[r²SCAN] thorium iridium germanide (ThIrGe) [Pnma]: charge-current spin polarization Pj (majority spin positive) = 0.0 %, minimum directional plasma frequency = 2.30 eV, intraband plasma frequency maximised over crystal directions = 3.71 eV, ρλ product = 15.1 10⁻¹⁶ Ω m², ρλ along the best axis = 11.3 10⁻¹⁶ Ω m², ρλ along the worst axis = 25.6 10⁻¹⁶ Ω m²
[r2SCAN+rVV10] KAu5 [P6/mmm]: charge-current spin polarization Pj (majority spin positive) = 0.0 %, √⟨v_F²⟩ = 10.80 10⁵ m/s, minimum directional plasma frequency = 5.04 eV, ρλ product = 17.3 10⁻¹⁶ Ω m², ρλ along the best axis = 12.7 10⁻¹⁶ Ω m², ρλ along the worst axis = 21.2 10⁻¹⁶ Ω m²
[r²SCAN] ScRuB2 [Pnma]: charge-current spin polarization Pj (majority spin positive) = 0.0 %, minimum directional plasma frequency = 1.82 eV, intraband plasma frequency maximised over crystal directions = 2.07 eV, ρλ product = 25.2 10⁻¹⁶ Ω m², ρλ along the best axis = 23.7 10⁻¹⁶ Ω m², ρλ along the worst axis = 28.9 10⁻¹⁶ Ω m²
[r2SCAN+rVV10] cesium molybdenum arsenide (Cs2Mo3As3) [P-6m2]: charge-current spin polarization Pj (majority spin positive) = 0.0 %, √⟨v_F²⟩ = 2.64 10⁵ m/s, minimum directional plasma frequency = 0.61 eV, ρλ product = 65.2 10⁻¹⁶ Ω m², ρλ along the best axis = 27.6 10⁻¹⁶ Ω m², ρλ along the worst axis = 205.5 10⁻¹⁶ Ω m²